[r²SCAN] Lu2MgSnO6 (#14): atomic volume = 11.6 Å^3/atom